Relaxed structures from a DFT study of an O vacancy holding one H in amorphous In-Ti oxide (In:Ti = 5:1)

They can include metastable forms and reference structures, such as a clean host or a free molecule. Learned potentials proposed many of the starting structures, and made any amorphous part.

A periodic cell (HIn50O94Ti10, charge +1), relaxed in r2SCAN:
155
Lattice="12.6087 0 0 0 12.6087 0 0 0 12.6087" pbc="T T T"
O 2.861 4.529 0.031
In 4.791 3.643 0.149
In 6.36 9.122 0.126
In 11.935 2.172 0.246
O 10.728 0.176 0.378
In 2.709 0.681 0.351
O 0.021 4.35 0.354
O 1.119 9.826 0.439
O 11.148 7.273 0.698
O 6.813 3.723 0.824
In 3.158 9.936 0.838
In 12.389 11.422 0.75
O 7.855 7.839 0.925
Ti 9.597 8.84 0.856
O 0.722 0.749 1.048
O 6.563 0.337 1.119
O 1.857 6.986 1.23
O 3.959 2.023 1.318
O 8.245 10.402 1.306
In 8.787 12.554 1.341
In 7.573 5.794 1.429
O 5.116 5.944 1.419
O 10.954 10.034 1.441
O 8.717 2.049 1.728
In 1.557 4.758 1.679
O 5.394 9.894 1.916
O 2.996 11.881 1.946
O 9.886 5.277 2.012
H 7.98 10.247 2.226
In 5.076 12.025 2.164
O 11.535 2.427 2.313
In 6.743 2.326 2.488
Ti 11.204 6.629 2.857
O 9.883 8.359 2.929
O 1.735 3.104 3.039
In 9.916 3.4 3.024
O 2.915 9.37 2.966
O 0.15 11.091 3.001
O 0.059 5.514 3.097
O 5.183 3.801 3.19
Ti 4.731 5.658 3.179
O 12.529 8.13 3.171
O 2.902 5.463 3.277
In 2.006 7.539 3.264
Ti 11.542 9.656 3.292
In 3.627 2.272 3.44
O 7.141 6.225 3.398
O 5.448 1.016 3.486
In 0.252 1.369 3.451
Ti 4.97 9.316 3.672
In 2.165 11.193 3.81
O 7.975 3.335 3.944
O 4.523 7.493 3.872
O 4.518 11.142 4.108
O 2.078 0.683 4.331
O 6.681 9.104 4.297
O 10.466 6.418 4.436
In 8.489 7.66 4.366
In 9.548 12.057 4.431
In 1.167 4.502 4.661
O 11.425 0.484 4.897
In 7.044 4.849 4.992
O 8.094 0.905 5.061
O 0.061 2.748 5.14
O 11.26 9.909 5.074
O 10.191 3.469 5.231
O 5.077 5.347 5.285
O 2.134 7.176 5.305
In 5.235 0.104 5.37
O 4.24 1.948 5.598
Ti 8.55 2.442 5.722
O 1.544 10.708 5.817
O 8.413 6.016 5.942
O 4.2 9.32 5.978
In 4.139 7.126 6.119
O 2.304 3.558 6.171
O 0.132 5.414 6.239
O 8.515 8.63 6.25
In 10.597 5.415 6.284
In 12.173 11.505 6.254
In 2.284 1.212 6.426
Ti 11.61 2.161 6.435
In 6.618 9.501 6.409
O 6.526 11.57 6.407
In 4.365 3.801 6.546
O 7.117 3.318 6.567
O 9.848 11.492 6.588
In 0.68 7.488 6.7
O 3.63 12.107 6.791
Ti 3.011 10.287 6.991
O 0.156 0.754 7.137
O 9.762 1.91 7.065
O 11.282 7.604 7.111
In 10.168 9.423 7.208
O 5.928 7.67 7.356
O 3.532 5.594 7.462
In 8.04 6.77 7.826
O 1.969 8.798 7.833
O 12.07 3.269 7.926
In 1.372 4.436 7.874
In 9.239 0.176 8.122
O 11.883 10.335 8.101
O 9.909 5.387 8.269
O 2.257 1.912 8.367
In 5.933 11.878 8.368
O 7.303 0.908 8.493
O 4.972 3.294 8.535
O 0.867 6.465 8.647
O 6.85 9.974 8.553
In 7.056 3.027 8.692
O 4.117 10.315 8.66
O 6.741 5.418 8.905
O 9.279 8.134 8.941
O 1.342 11.687 9.109
In 11.194 6.913 9.19
In 5.301 8.652 9.237
In 4.38 5.309 9.335
In 0.555 1.093 9.374
O 10.822 1.103 9.506
O 9.307 11.255 9.527
Ti 1.915 7.86 9.615
In 10.688 3.365 9.742
O 2.537 4.198 9.724
O 3.726 7.358 9.677
Ti 0.174 10.307 9.734
O 4.816 0.128 9.818
In 3.753 2.069 9.834
O 8.516 3.308 10.08
O 12.396 8.403 10.236
In 8.233 9.607 10.176
In 3.122 11.449 10.242
O 1.957 9.549 10.394
O 11.536 5.325 10.578
O 6.73 8.01 10.7
O 0.058 2.645 10.767
In 7.124 5.967 10.85
O 2.331 0.89 10.935
In 10.159 12.383 11.013
In 1.04 4.603 11.117
O 12.043 11.273 11.083
O 1.686 6.735 11.247
O 5.352 2.229 11.303
O 5.13 5.367 11.319
O 6.689 10.664 11.359
In 6.13 0.103 11.607
O 8.273 0.646 11.773
O 9.542 9.28 11.792
O 10.301 3.204 12.05
In 8.283 2.759 12.152
O 8.52 5.396 12.175
O 3.964 11.571 12.198
O 4.316 8.518 12.432
In 10.657 5.27 12.546
In 3.587 6.591 12.459
In 0.388 7.981 12.454

A periodic cell (HIn50O94Ti10, charge +1), relaxed in HSE06:
155
Lattice="12.6087 0 0 0 12.6087 0 0 0 12.6087" pbc="T T T"
In 4.774 3.602 0.146
O 2.872 4.531 0.053
In 6.323 9.124 0.115
In 2.706 0.641 0.331
In 11.938 2.163 0.275
O 10.715 0.168 0.386
O 0.03 4.34 0.351
O 1.106 9.807 0.418
O 11.16 7.258 0.681
In 12.374 11.402 0.731
O 6.788 3.699 0.813
In 3.133 9.925 0.839
O 7.812 7.854 0.911
Ti 9.56 8.851 0.86
O 0.719 0.715 0.979
O 6.557 0.317 1.15
O 1.847 6.974 1.229
O 3.918 1.999 1.308
O 8.259 10.407 1.321
In 7.481 5.82 1.407
O 5.144 5.965 1.437
O 10.94 10.019 1.432
In 8.81 12.562 1.409
O 8.701 2.061 1.742
In 1.546 4.758 1.688
O 5.389 9.891 1.923
O 3.006 11.861 1.944
O 9.953 5.26 2.014
H 7.959 10.249 2.225
In 5.073 12.015 2.192
O 11.527 2.396 2.335
In 6.732 2.326 2.504
Ti 11.199 6.62 2.851
O 9.88 8.324 2.898
In 9.903 3.4 3.015
O 2.909 9.344 2.963
O 0.161 11.055 2.961
O 1.731 3.123 3.072
O 5.15 3.788 3.137
O 0.089 5.535 3.113
Ti 4.723 5.639 3.181
O 12.516 8.13 3.18
O 2.92 5.473 3.252
In 1.978 7.528 3.26
Ti 11.548 9.656 3.258
In 3.618 2.267 3.421
O 7.184 6.215 3.393
O 5.433 1.012 3.507
In 0.248 1.404 3.504
Ti 4.958 9.301 3.659
In 2.147 11.176 3.799
O 4.55 7.477 3.881
O 7.963 3.333 3.954
O 4.497 11.118 4.103
O 2.063 0.675 4.322
In 8.486 7.681 4.347
O 6.655 9.12 4.291
O 10.477 6.422 4.419
In 9.606 12.07 4.435
In 1.154 4.515 4.682
O 11.468 0.473 4.921
In 7.073 4.864 5.001
O 11.209 9.983 5.003
O 8.182 0.923 5.08
O 0.071 2.754 5.187
O 10.191 3.499 5.216
O 5.091 5.303 5.257
O 2.137 7.136 5.293
In 5.134 0.08 5.38
O 4.205 1.963 5.598
Ti 8.598 2.456 5.723
O 1.513 10.652 5.789
O 8.402 6.077 5.926
O 4.176 9.3 5.971
In 4.163 7.113 6.086
O 2.289 3.599 6.21
O 0.11 5.422 6.248
O 8.532 8.7 6.191
In 10.588 5.444 6.258
In 12.19 11.496 6.264
In 2.265 1.231 6.419
In 6.631 9.524 6.39
O 6.456 11.586 6.411
Ti 11.646 2.158 6.491
O 7.194 3.349 6.579
In 4.349 3.806 6.561
O 9.875 11.509 6.61
In 0.697 7.494 6.688
O 3.53 12.088 6.739
Ti 3.006 10.263 6.971
O 9.819 1.925 7.066
O 11.314 7.655 7.094
O 0.17 0.76 7.163
In 10.169 9.435 7.2
O 5.952 7.69 7.322
O 3.599 5.613 7.457
In 8.059 6.779 7.829
O 1.963 8.796 7.82
In 1.335 4.47 7.882
O 12.084 3.267 7.969
In 9.304 0.202 8.138
O 11.876 10.353 8.117
O 9.898 5.479 8.218
O 2.315 1.871 8.37
In 6.066 11.905 8.403
O 7.369 0.952 8.47
O 5.005 3.308 8.544
O 6.851 9.976 8.546
O 0.866 6.481 8.632
O 4.095 10.305 8.624
In 7.106 3.075 8.682
O 6.785 5.434 8.921
O 9.276 8.178 8.908
In 11.205 6.919 9.163
In 5.291 8.646 9.177
O 1.308 11.698 9.188
In 0.622 1.106 9.41
In 4.346 5.306 9.352
O 10.836 1.088 9.539
Ti 1.913 7.865 9.607
O 9.235 11.301 9.563
O 2.494 4.224 9.697
O 3.716 7.371 9.655
O 4.875 0.083 9.819
In 3.825 2.014 9.805
In 10.725 3.307 9.814
Ti 0.15 10.299 9.75
O 8.556 3.294 10.089
O 12.391 8.39 10.22
In 8.224 9.604 10.177
In 3.139 11.428 10.211
O 1.937 9.536 10.367
O 11.518 5.305 10.563
O 6.701 8.023 10.667
O 0.068 2.628 10.793
O 2.39 0.903 10.919
In 7.099 5.995 10.86
In 10.134 12.386 11.038
In 1.039 4.603 11.126
O 11.979 11.212 11.092
O 1.689 6.736 11.239
O 5.342 2.195 11.316
O 5.116 5.362 11.315
O 6.694 10.664 11.38
In 6.157 0.095 11.643
O 8.264 0.666 11.806
O 9.507 9.237 11.8
O 10.305 3.202 12.088
In 8.285 2.763 12.168
O 8.485 5.408 12.195
O 3.909 11.525 12.173
In 0.385 7.964 12.448
In 10.647 5.275 12.542
In 3.578 6.579 12.484
O 4.297 8.497 12.469

A periodic cell (HIn50O94Ti10, charge +1), relaxed in r2SCAN:
155
Lattice="12.6087 0 0 0 12.6087 0 0 0 12.6087" pbc="T T T"
In 4.692 3.664 0.078
In 11.917 2.089 0.325
O 10.665 0.124 0.351
In 2.694 0.648 0.396
O 0.015 4.183 0.39
O 6.705 7.2 0.373
O 0.968 9.751 0.363
O 6.683 3.759 0.715
In 12.278 11.327 0.728
O 11.378 6.978 0.782
O 6.498 0.399 0.916
In 2.95 9.963 0.879
In 8.651 0.205 1.075
O 0.682 0.589 1.082
O 1.823 6.872 1.237
O 3.937 2.037 1.275
O 4.53 5.602 1.408
In 7.954 6.125 1.549
O 8.625 2.19 1.606
Ti 9.185 9.696 1.603
In 1.603 4.664 1.697
O 10.975 10.036 1.848
O 5.635 9.809 1.873
O 9.879 5.243 2.05
O 3.176 11.914 2.026
In 5.262 11.91 2.093
O 11.393 2.181 2.37
In 6.641 2.458 2.395
O 8.813 8.061 2.397
O 8.578 11.272 2.479
Ti 11.362 6.585 2.731
O 3.044 9.33 2.935
O 0.66 10.863 2.917
O 1.627 2.939 2.998
In 9.867 3.363 2.968
O 12.521 5.301 3.084
Ti 4.775 5.514 3.14
O 12.578 8.076 3.062
O 6.731 5.923 3.21
O 5.046 3.662 3.278
In 2.129 7.452 3.27
O 5.55 0.939 3.383
In 3.567 2.124 3.391
In 0.215 1.162 3.451
O 2.721 5.353 3.485
Ti 5.086 9.19 3.549
Ti 12.019 9.778 3.547
O 4.486 7.417 3.812
O 7.9 3.322 3.892
In 2.491 11.18 3.926
O 4.717 11.015 4.108
H 9.981 9.919 4.229
O 2.133 0.654 4.316
O 10.456 6.851 4.313
O 6.696 8.941 4.389
O 11.611 12.211 4.426
In 8.601 7.902 4.517
In 9.533 11.73 4.547
In 1.057 4.296 4.638
O 8.57 0.921 4.683
In 7.08 4.871 5.003
O 12.412 2.542 5.093
O 10.048 3.779 5.153
In 5.47 0.097 5.267
O 2.151 7.458 5.336
O 12.312 9.522 5.346
O 5.096 5.287 5.359
O 4.262 1.871 5.529
Ti 8.732 2.486 5.566
O 8.336 6.221 5.874
O 1.854 11.191 6.036
O 0.085 5.509 6.101
In 4.131 7.089 6.06
O 4.309 9.273 6.123
O 2.139 3.414 6.225
In 10.539 5.686 6.16
O 6.899 11.647 6.257
In 2.46 0.918 6.428
In 4.21 3.744 6.44
O 8.571 8.808 6.413
In 6.619 9.55 6.429
In 12.286 11.388 6.381
O 7.355 3.286 6.535
In 0.511 7.778 6.514
O 10.034 11.426 6.648
Ti 11.76 2.213 6.713
O 9.937 1.817 6.889
O 4.134 12.083 6.869
O 0.135 0.714 7.142
Ti 3.102 10.216 7.112
O 11.155 7.672 7.189
O 3.428 5.574 7.395
O 5.992 7.612 7.354
In 10.046 9.489 7.693
In 1.371 4.691 7.777
O 1.942 8.886 7.766
In 8 6.748 7.942
In 9.226 0.181 8.06
O 12.175 3.374 8.073
O 9.812 5.496 8.158
O 11.933 10.268 8.228
In 5.881 12.011 8.196
O 2.392 1.579 8.341
O 4.99 3.31 8.388
O 7.329 0.95 8.453
O 0.778 6.609 8.537
O 6.744 10.11 8.521
In 7.086 3.127 8.647
O 4.005 10.301 8.76
O 6.735 5.425 9.119
In 5.252 8.656 9.082
In 4.406 5.285 9.24
In 11.176 6.834 9.195
O 9.186 8.16 9.195
O 1.258 11.662 9.301
O 10.801 1.047 9.394
In 0.672 1.061 9.439
O 3.692 7.336 9.515
O 9.32 11.145 9.456
O 2.487 4.133 9.582
Ti 1.912 7.802 9.552
O 4.812 0.131 9.795
In 3.795 2.099 9.77
In 10.729 3.253 9.835
Ti 0.126 10.198 9.885
O 8.606 3.253 9.982
In 8.07 9.713 10.315
In 3.098 11.483 10.274
O 12.209 8.351 10.354
O 1.874 9.448 10.37
O 11.582 5.201 10.527
O 6.616 8.128 10.529
O 0.024 2.493 10.812
In 10.141 12.406 10.938
O 2.396 0.986 10.982
In 1.058 4.432 11.105
O 1.654 6.655 11.148
O 5.412 2.349 11.154
In 6.935 6.129 11.164
O 11.874 11.165 11.172
O 4.926 5.393 11.268
O 6.499 10.763 11.349
In 6.169 0.259 11.43
O 8.287 0.753 11.599
O 10.3 3.103 12.049
In 8.212 2.998 12.068
O 8.605 5.35 12.17
O 3.75 11.482 12.219
In 3.462 6.542 12.411
In 0.385 7.846 12.429
O 4.008 8.536 12.412
O 2.69 4.366 12.517
In 10.713 5.163 12.526
In 6.028 9.077 12.507
O 8.784 9.767 12.5

A periodic cell (HIn50O94Ti10, charge +1), relaxed in HSE06:
155
Lattice="12.6087 0 0 0 12.6087 0 0 0 12.6087" pbc="T T T"
In 4.662 3.626 0.074
O 10.641 0.123 0.349
In 11.902 2.075 0.347
In 2.667 0.621 0.377
O 0.009 4.167 0.387
O 6.728 7.233 0.369
O 0.945 9.732 0.356
O 6.641 3.679 0.693
In 12.256 11.315 0.717
O 11.389 6.942 0.79
O 6.479 0.336 0.912
In 2.918 9.941 0.873
O 0.663 0.566 1.022
In 8.629 0.206 1.077
O 1.805 6.855 1.231
O 3.873 2.018 1.274
O 4.537 5.606 1.408
O 8.6 2.178 1.625
In 7.975 6.182 1.556
Ti 9.202 9.725 1.59
In 1.581 4.653 1.703
O 10.992 10.002 1.834
O 5.611 9.807 1.873
O 3.151 11.887 2.007
O 9.873 5.242 2.054
In 5.223 11.903 2.095
O 11.387 2.191 2.39
In 6.628 2.469 2.419
O 8.796 8.102 2.393
O 8.633 11.287 2.479
Ti 11.364 6.556 2.727
O 3.026 9.318 2.929
O 0.624 10.838 2.938
O 1.609 2.949 3.036
In 9.833 3.356 2.956
O 12.515 5.29 3.096
Ti 4.78 5.504 3.121
O 12.584 8.038 3.071
O 6.737 5.894 3.189
O 5.012 3.655 3.252
In 2.139 7.436 3.257
O 5.533 0.932 3.375
In 3.549 2.124 3.387
In 0.204 1.241 3.53
O 2.719 5.346 3.461
Ti 5.063 9.183 3.53
Ti 12.023 9.72 3.543
O 4.481 7.403 3.788
O 7.874 3.317 3.913
In 2.456 11.179 3.906
O 4.678 11 4.099
H 10.105 10.012 4.186
O 2.137 0.653 4.324
O 10.439 6.861 4.282
O 6.646 8.921 4.377
In 8.584 7.917 4.488
O 11.672 12.325 4.515
In 9.623 11.784 4.563
O 8.669 0.966 4.701
In 1.07 4.335 4.661
In 7.108 4.899 5.007
O 10.014 3.837 5.116
In 5.428 0.075 5.246
O 12.413 2.602 5.17
O 5.114 5.271 5.348
O 2.155 7.414 5.322
O 12.322 9.529 5.342
O 4.255 1.87 5.533
Ti 8.778 2.525 5.581
O 8.325 6.285 5.883
In 4.141 7.071 6.037
O 1.879 11.175 6.038
O 0.076 5.526 6.114
In 10.539 5.723 6.141
O 4.319 9.238 6.144
O 2.159 3.47 6.235
O 8.636 8.994 6.24
O 6.866 11.659 6.229
In 2.491 0.88 6.434
In 4.221 3.745 6.446
In 6.648 9.56 6.406
In 12.318 11.386 6.397
In 0.528 7.779 6.501
O 7.416 3.341 6.553
O 10.079 11.466 6.669
Ti 11.809 2.197 6.777
O 9.978 1.877 6.914
O 4.144 12.064 6.878
Ti 3.119 10.184 7.108
O 0.175 0.701 7.186
O 11.178 7.68 7.181
O 6.054 7.624 7.344
O 3.473 5.584 7.405
In 10.06 9.487 7.639
O 1.962 8.861 7.736
In 1.382 4.705 7.785
In 7.99 6.708 7.977
In 9.262 0.21 8.067
O 12.21 3.363 8.113
O 9.819 5.535 8.136
O 11.934 10.253 8.244
In 5.918 12.033 8.168
O 2.429 1.562 8.332
O 7.357 0.97 8.406
O 5.015 3.314 8.389
O 0.788 6.614 8.541
O 6.726 10.123 8.495
In 7.115 3.132 8.638
O 3.974 10.265 8.761
In 5.271 8.648 9.047
O 9.137 8.2 9.109
O 6.738 5.421 9.155
In 11.198 6.826 9.178
In 4.404 5.271 9.258
O 10.776 1.052 9.425
O 1.221 11.66 9.394
In 0.731 1.071 9.471
O 3.712 7.338 9.508
Ti 1.943 7.783 9.535
O 9.279 11.18 9.468
O 2.476 4.144 9.581
In 3.837 2.066 9.746
O 4.843 0.095 9.783
In 10.739 3.221 9.872
Ti 0.084 10.171 9.908
O 8.611 3.26 9.995
O 1.82 9.4 10.339
In 8.052 9.722 10.29
In 3.103 11.475 10.251
O 12.124 8.343 10.384
O 11.566 5.185 10.527
O 6.609 8.129 10.52
O 0.028 2.477 10.83
O 2.438 1.001 10.965
In 10.119 12.395 10.95
In 1.055 4.417 11.112
O 1.651 6.659 11.136
O 5.379 2.313 11.163
In 6.91 6.134 11.19
O 11.819 11.118 11.184
O 4.913 5.384 11.279
O 6.492 10.744 11.349
In 6.168 0.239 11.438
O 8.265 0.762 11.612
In 8.203 2.991 12.074
O 10.29 3.098 12.075
O 8.578 5.346 12.201
O 3.685 11.45 12.2
In 3.441 6.524 12.424
In 0.367 7.833 12.413
O 3.994 8.512 12.439
O 2.679 4.369 12.532
In 10.701 5.152 12.522
In 5.995 9.079 12.498
O 8.805 9.807 12.503

A periodic cell (HIn50O94Ti10, charge +1), relaxed in r2SCAN:
155
Lattice="12.6087 0 0 0 12.6087 0 0 0 12.6087" pbc="T T T"
In 4.784 3.618 0.141
O 10.614 0.118 0.283
In 11.819 2.054 0.282
In 2.646 0.636 0.378
O 12.596 4.127 0.359
O 7.697 8.164 0.631
O 0.95 9.748 0.577
In 12.273 11.39 0.622
O 11.379 6.961 0.72
O 6.836 3.42 0.765
O 6.452 0.294 0.9
O 0.639 0.627 1.014
In 2.99 9.926 0.951
In 8.561 12.497 0.96
Ti 9.113 9.403 1.093
O 3.897 2.019 1.236
O 1.843 6.86 1.24
O 4.702 5.629 1.304
In 8.165 6.372 1.644
O 10.917 10.052 1.628
In 1.575 4.631 1.66
O 5.331 9.809 1.887
O 8.193 10.68 1.852
O 3.042 11.925 2.035
O 9.958 5.205 2.062
In 5.146 11.929 2.104
O 8.666 1.548 2.291
O 11.417 2.208 2.365
In 6.723 2.458 2.606
O 9.46 7.932 2.556
Ti 11.367 6.606 2.741
O 1.675 2.933 2.982
O 6.736 5.974 3.046
O 2.882 9.38 3.031
H 8.839 1.033 3.112
O 12.582 5.301 3.055
Ti 4.786 5.554 3.075
O 12.605 8.092 3.071
In 10.134 3.493 3.218
O 5.061 3.689 3.235
Ti 11.865 9.778 3.168
O 0.329 11.235 3.154
O 5.446 0.978 3.335
In 2.127 7.452 3.268
In 3.581 2.123 3.383
O 2.794 5.352 3.397
In 0.239 1.198 3.481
Ti 5.045 9.253 3.663
O 4.443 7.439 3.768
O 8.065 3.507 3.937
In 2.373 11.209 3.961
O 4.671 11.107 4.142
O 2.132 0.669 4.413
O 10.712 6.641 4.442
O 6.675 8.978 4.366
In 1.195 4.383 4.625
In 9.193 8.168 4.645
O 10.771 9.787 4.608
In 9.55 11.873 4.608
In 7.173 5.151 4.91
O 11.491 0.355 4.962
O 7.634 1.142 5.13
O 12.579 2.706 5.092
In 5.618 0.191 5.259
O 10.188 3.605 5.33
O 5.156 5.358 5.267
O 2.12 7.34 5.343
O 4.366 1.863 5.599
Ti 8.453 2.571 5.723
O 8.527 6.313 5.829
O 1.521 10.713 5.903
In 4.122 7.08 6.052
O 4.199 9.272 6.079
O 2.322 3.437 6.153
O 0.197 5.413 6.197
In 10.654 5.524 6.246
In 4.407 3.786 6.416
In 6.6 9.446 6.43
O 6.653 11.515 6.429
In 12.201 11.531 6.407
In 2.447 1.144 6.463
Ti 11.599 2.14 6.459
O 8.583 8.816 6.51
O 7.226 3.605 6.606
In 0.632 7.515 6.71
O 10.004 11.456 6.7
O 9.714 1.81 6.917
O 3.753 12.013 6.859
Ti 3.002 10.254 7.069
O 0.158 0.786 7.225
O 11.237 7.706 7.184
O 5.953 7.574 7.333
O 3.498 5.547 7.397
In 1.393 4.432 7.815
In 10.043 9.541 7.78
O 12.022 3.277 7.917
In 8.058 6.727 7.862
O 1.889 8.791 7.926
In 9.114 0.178 8.097
O 9.851 5.465 8.178
O 11.967 10.284 8.15
In 5.743 11.85 8.261
O 2.29 1.813 8.378
O 4.944 3.286 8.437
O 7.189 0.911 8.479
O 0.814 6.428 8.632
O 6.73 9.957 8.598
In 7.004 3.06 8.668
O 4.032 10.238 8.737
O 6.742 5.432 9.017
In 5.232 8.556 9.135
O 1.391 11.599 9.102
In 11.185 6.809 9.218
O 9.19 8.05 9.221
In 4.388 5.255 9.27
O 9.268 11.026 9.314
In 0.61 0.989 9.388
O 10.659 0.959 9.476
O 3.674 7.269 9.649
Ti 1.876 7.764 9.616
In 10.708 3.183 9.739
O 2.502 4.143 9.662
O 4.73 0.099 9.803
In 3.739 2.082 9.821
Ti 0.248 10.197 9.765
O 8.565 3.34 9.949
O 12.317 8.343 10.263
In 8.061 9.601 10.318
In 3.095 11.381 10.303
O 11.504 5.141 10.536
O 1.919 9.439 10.495
O 6.542 8.018 10.715
O 12.562 2.475 10.75
In 10.1 12.098 10.925
O 2.328 0.883 10.952
In 7.054 6.016 10.992
O 5.432 2.315 11.148
In 1.009 4.421 11.112
O 12.079 11.235 11.052
O 1.599 6.611 11.207
O 5.064 5.328 11.289
O 6.536 10.709 11.368
In 6.067 0.172 11.457
O 8.223 0.647 11.564
In 8.116 2.776 11.896
O 9.347 10.107 11.988
O 10.143 3.093 12.151
O 8.511 5.531 12.305
O 3.797 11.454 12.251
In 3.449 6.469 12.377
O 2.736 4.359 12.514
In 10.667 5.125 12.532
In 0.404 7.876 12.464
O 4.022 8.454 12.466
In 5.969 9.131 12.584

A periodic cell (HIn50O94Ti10, charge +1), relaxed in HSE06:
155
Lattice="12.6087 0 0 0 12.6087 0 0 0 12.6087" pbc="T T T"
In 4.772 3.592 0.14
O 10.58 0.109 0.288
In 11.791 2.041 0.304
In 2.627 0.62 0.357
O 12.593 4.099 0.352
O 0.937 9.728 0.546
In 12.248 11.375 0.611
O 11.405 6.92 0.721
O 7.673 8.18 0.668
O 6.814 3.362 0.764
O 6.422 0.202 0.883
O 0.617 0.607 0.936
In 2.966 9.914 0.945
In 8.535 12.494 0.983
Ti 9.1 9.409 1.1
O 3.85 2.018 1.221
O 1.835 6.835 1.243
O 4.696 5.604 1.313
O 10.921 10.02 1.604
In 1.565 4.616 1.659
In 8.168 6.392 1.661
O 5.298 9.818 1.888
O 8.229 10.682 1.88
O 3.018 11.918 2.016
O 9.962 5.204 2.058
In 5.107 11.928 2.116
O 8.615 1.516 2.32
O 11.405 2.196 2.395
O 9.466 7.923 2.559
In 6.73 2.495 2.652
Ti 11.382 6.584 2.725
O 1.668 2.935 3
O 6.734 5.95 3.041
O 2.853 9.375 3.026
H 8.8 1.015 3.141
O 12.575 5.276 3.051
Ti 4.789 5.55 3.07
O 12.602 8.062 3.057
Ti 11.881 9.754 3.131
O 0.332 11.198 3.116
In 10.17 3.53 3.245
O 5.046 3.69 3.232
O 5.433 0.993 3.312
In 2.133 7.438 3.262
In 3.578 2.13 3.358
O 2.788 5.339 3.392
In 0.242 1.249 3.539
O 4.43 7.424 3.747
Ti 4.996 9.263 3.659
O 8.091 3.544 3.942
In 2.345 11.215 3.943
O 4.627 11.126 4.13
O 2.14 0.675 4.41
O 10.728 6.603 4.426
O 6.588 9.008 4.358
In 1.205 4.395 4.635
O 10.813 9.776 4.568
In 9.644 11.885 4.617
In 9.299 8.167 4.653
In 7.195 5.187 4.92
O 11.599 0.341 5.017
O 7.545 1.238 5.144
O 12.579 2.731 5.131
In 5.607 0.202 5.234
O 10.197 3.634 5.337
O 5.176 5.348 5.269
O 2.123 7.319 5.333
O 4.369 1.883 5.593
Ti 8.464 2.589 5.713
O 8.533 6.357 5.845
O 1.539 10.73 5.914
In 4.133 7.076 6.033
O 4.184 9.258 6.048
O 2.318 3.458 6.174
O 0.204 5.425 6.2
In 10.666 5.531 6.252
In 2.496 1.14 6.447
In 4.391 3.8 6.423
O 8.626 8.904 6.433
In 6.636 9.455 6.406
O 6.621 11.519 6.4
Ti 11.616 2.142 6.494
In 12.256 11.556 6.498
O 7.32 3.659 6.635
In 0.648 7.525 6.705
O 10.073 11.465 6.73
O 9.737 1.773 6.854
O 3.758 12.001 6.863
Ti 3.025 10.232 7.044
O 11.26 7.721 7.172
O 0.163 0.821 7.304
O 5.977 7.597 7.309
O 3.525 5.563 7.396
In 1.378 4.467 7.809
In 10.051 9.553 7.78
O 12.003 3.294 7.923
In 8.064 6.712 7.879
O 1.927 8.776 7.896
In 9.119 0.184 8.09
O 9.868 5.503 8.173
O 11.984 10.261 8.192
In 5.754 11.85 8.236
O 7.196 0.923 8.445
O 2.388 1.773 8.359
O 4.976 3.314 8.435
O 0.817 6.45 8.626
O 6.729 9.966 8.575
In 7.031 3.068 8.654
O 4.032 10.221 8.714
O 6.75 5.462 9.037
In 5.254 8.552 9.109
In 11.204 6.813 9.207
O 9.175 8.076 9.178
O 1.347 11.621 9.206
In 4.37 5.256 9.279
O 9.252 11.034 9.319
In 0.724 1.037 9.416
O 10.54 0.992 9.505
O 2.466 4.15 9.634
O 3.685 7.282 9.626
Ti 1.899 7.766 9.601
O 4.76 0.066 9.8
In 3.812 2.059 9.802
In 10.703 3.161 9.764
Ti 0.219 10.184 9.814
O 8.55 3.358 9.971
O 12.301 8.329 10.28
In 8.045 9.607 10.306
In 3.109 11.361 10.271
O 11.497 5.132 10.537
O 1.905 9.421 10.459
O 12.553 2.461 10.739
O 6.54 8.018 10.711
O 2.387 0.944 10.942
In 10.063 12.11 10.932
In 7.033 6.02 11.009
In 1.009 4.409 11.115
O 12.001 11.183 11.074
O 5.437 2.296 11.156
O 1.618 6.617 11.194
O 5.049 5.318 11.288
O 6.495 10.681 11.345
In 6.071 0.143 11.458
O 8.196 0.643 11.592
In 8.105 2.757 11.9
O 9.289 10.096 11.999
O 10.13 3.089 12.166
O 3.713 11.429 12.226
O 8.492 5.56 12.324
In 3.443 6.456 12.397
O 2.727 4.36 12.516
In 10.654 5.114 12.525
In 0.41 7.851 12.457
O 4.021 8.432 12.496
In 5.957 9.131 12.594
